Computed values

We ran DFT-r2SCAN on AlNi(210) (Pm-3m, #221) (asymmetric 15.4 Å slab cleaved across an interlayer gap of 0.64 Å to expose nickel and aluminum faces, positions optimized in the 1×1 cell, aluminum face, Al atom nearest the vacuum) (remark: r2SCAN probably overstates the clean faces' magnetism) and found that its outward displacement from the bulk site is -0.06 Å, its lateral displacement from the bulk site is 0.14 Å, its Bader charge is 1.25 e and its shortest Al-Ni distance is 2.368 Å.
We ran collision-limit rate theory on ωB97M-V//ωB97X-D3(BJ) on the gas-phase protolysis HfH2Cl2 + H2 → HfH3Cl + HCl (remark: this method missed its lab check on rates; no saddle was found, and the real rate may be far lower) and found that its log10 of an upper bound on the reaction probability per collision (100 °C, high-pressure limit) is -28.2, its log10 of an upper bound on the reaction probability per collision (200 °C, high-pressure limit) is -22.1, its log10 of an upper bound on the reaction probability per collision (300 °C, high-pressure limit) is -18.2 and its log10 of an upper bound on the reaction probability per collision (400 °C, high-pressure limit) is -15.4.
We ran rev-vdW-DF2 on CH4(ads) on CH3-precovered Rh(211) with a CH3 areal density of 7.5 × 10^14 cm⁻² (supercell area of 1.07 nm²) (remark: this method missed its lab check on clean surfaces) and found that its adsorption energy (negative if bound) is -0.13 eV and its change in adsorption energy from the clean surface (positive if weaker) is 0.11 eV.
We ran DFT-HSE06 on a complex of Sr on the Zr site and a H interstitial in m-O2Zr (minimum-energy configuration at every charge state) (remark: the pair may not be bound; it may have changed its form; not checked against measurements) and found that its transition level above the valence band top at -2% biaxial strain in the (001) plane (-1/-3) is 4.361 eV.
When an In atom (neighbours O at 2.09, 2.14, 2.19, 2.26, 2.34 and 2.52 Å; nearest metal In at 3.13 Å; 2.22 Å from the defect) at an O vacancy (charge +2; the missing O was bonded to 4 In; nearest metals In at 2.1 Å, In at 2.2 Å, In at 2.2 Å, In at 2.2 Å and Ga at 3.4 Å) in amorphous oxide of In and Ga in the atomic ratio 1:1 is calculated with LAK ΔSCF on r2SCAN geometries (remark: not checked against measurements; a learned potential made the glass; without the cell's charged background, about 0.2 eV higher per unit of positive charge), the core-level In 3d binding-energy shift (relative to its element's mean in the defect-free film) is 0.47 eV.
When Ag on the Si site in 4H-CSi (P6_3mc, #186) (4H polytype, charge +1, spin 1, on the hexagonal site of Si, about C1 symmetry, nucleus: Ag with 4 C at 2.12 to 2.15 Å, part of the defect, 2.14 Å from the atom with the most spin) is calculated with DD-PBE0 on HSE06 geometries, the net spin on the atom (in its Voronoi cell) is 0.293 electrons.
When an O atom (bonded to 3 In; 2.56 Å from the defect) at an O vacancy holding two H (charge +2; as one H on metal and a hydroxyl; the missing O was bonded to 4 In; nearest metals In at 1.9 Å, In at 2.0 Å, In at 2.4 Å, In at 2.6 Å and In at 3.3 Å) in amorphous oxide of In and Zn in the atomic ratio 2:1 is calculated with DFT-r2SCAN (remark: not checked against measurements; a learned potential made the glass; includes a lasting rearrangement of the glass; without the cell's charged background, about 0.2 eV higher per unit of positive charge; with the core hole its sign may differ), the initial-state O 1s binding-energy shift (relative to its element's mean in the defect-free film) is -0.42 eV and the initial-state O 1s binding-energy shift (relative to the same atom without the defect) is 0.21 eV.
When the reaction Si-O + H2S → Si-SH + H-O of one molecule with one Si-O bond in amorphous SiOCN with 11% H (modelled as Si40O40N18C10H14) (at one 1.63 Å bond picked for a low transition state, with the attacked Si bonded to 4 O, and the leaving O to 2 Si at an angle of 144° to the bond) is calculated with r2SCAN on r2SCAN+rVV10 geometries (remark: the same calculation in r2SCAN+rVV10 missed its lab check on reaction energies; the glass is a bond-switching model), the reaction energy (from the free gas and the empty glass, negative if favourable) is 0.40 eV.
When rutile GeO2 (P42/mnm) with a 2.08% Ti fraction on the Ge sublattice (7.5×10²⁰ cm⁻³) (neutral dopants in a periodic supercell, undoped r2SCAN lattice parameters, without SOC) is calculated with TASK on r2SCAN geometries (remark: not checked against measurements), the number of free carriers per dopant in the host's bands is 0.00.
We ran DFT-r2SCAN on a complex of Li on the Ga site and N on the O site in monoclinic Ga2O3 (charge +2, at a 3-fold site of O and a 4-fold site of Ga, C1 symmetry, local vibrational mode: the highest of 3) and found that its share of the mode's kinetic energy (on the defect's N) is 0.59, its share of the mode's kinetic energy (on an O 1.34 Å from the defect's N) is 0.24 and its share of the mode's kinetic energy (on an O 1.35 Å from the defect's N) is 0.17.
When an As vacancy near the interface of pseudomorphic In0.5Al0.5As on In0.5Ga0.5As(001) (3.7 Å into the In0.5Ga0.5As from interface 1, at a site bonded to 2 Ga + 2 In, Fermi level at the VBM of In0.5Ga0.5As, against grey As) is calculated with DFT-HSE06 (remark: one site in one model; the defect moves or rebonds away from this site; not converged with the cell's size; not checked against measurements), the formation energy (charge -3) is 5.75 eV.
When Ge on the La site in hexagonal La2O3 (N↑ − N↓ equivalent to 1 μB at q = 0 and 0 μB at q = -1, higher-lying local minimum at q = -1) is calculated with DD-r2SCAN (remark: one charge is never the lowest (negative U); one vibration describes it poorly; the host also self-traps holes; such values missed their lab check), the emission width at 0 K (hole capture at charge -1) is 0.44 eV.
When a Ge dangling bond (backed by two Ge and one O) with Sb in place of the Ge near the interface of Al2O3 on Ge(001) (0.8 Å into the Ge from interface 1, the upper (001) face of Ge against Al2O3) is calculated with DFT-HSE06 (remark: one site in one model; this method missed its lab check), the isotropic Sb-121 hyperfine coupling of the atom with the most spin (charge state -1) is -187.7 MHz.
When the reaction GeH3SiH3(g) + H* → GeH3* + SiH4(g) (exchange with a surface group; the molecule's Ge atom gives one of its own H atoms to the leaving group, and takes the surface's) at a surface Ge atom on H-covered Ge(110) (1.36 nm² cell) is calculated with ωB97M-V//r2SCAN+rVV10 with a CCSD(T) cluster correction (remark: not checked against measurements), the activation barrier (from the adsorbed state) is 1.59 eV, the transition-state energy (relative to the separated reactants) is 1.28 eV, the reverse barrier (from the adsorbed products) is 1.89 eV and the overall barrier (largest rise from any state to a later one, desorption included) is 1.59 eV.
When the reaction Mg(acnac)* + Cl* + Hacnac(g) → Mg(acnac)2* + HCl(g) (acnac = 4-iminopent-2-en-2-olate) at a top Mg atom (originally bonded to 5 Cl) on (10-14) facet of MgCl2 (1.56 nm² supercell) is calculated with HSE06-D3(BJ)//r2SCAN+rVV10 (remark: not checked against measurements), the reaction energy of the ligand's uptake is 0.24 eV.
When the etch step (*C)2(*CF)CF + F(g) → (*C)2CF2 + *CF• (F• breaking the C-C dimer bond) on 2×1 dimer-reconstructed diamond(100) surface, one F per dimer atom (1.01 nm² supercell) is calculated with r2SCAN+rVV10 (remark: this method missed its lab check on barriers; semilocal DFT tends to lower or remove radicals' barriers), the activation barrier (from the adsorbed state) is 2.26 eV, the transition-state energy (relative to the separated reactants) is 2.15 eV and the reverse barrier is 1.10 eV.